DFT results

Within PBEsol, Fe8Cr4Sc (I4/mmm, no. 139) is found to have a volume of 11.4 Å³ per atom. Within HSE06, Cu2ZnB2S5 (C2221) is found to have a calculated band gap of 2.93 eV.